First-principles data

Calculations on Mn₇V₂O₁₀ (P1̄) with PBE+U (remark: the magnetic order is undecided) yield a magnetic moment of 0.05 μB per atom.
Calculations on SmAg₅Sb₂ (P4/nmm) with DFT-r2SCAN yield a V/N of 21.3 Å³ per atom.
Calculations on Li₂ZrF₆ (C2/c) with DFT-r2SCAN yield a magnetic moment of 0.00 μB per atom.
Calculations on Lu₂SnTe₄ (Pnma) with r2SCAN+rVV10 yield a V/N of 32.0 Å³ per atom.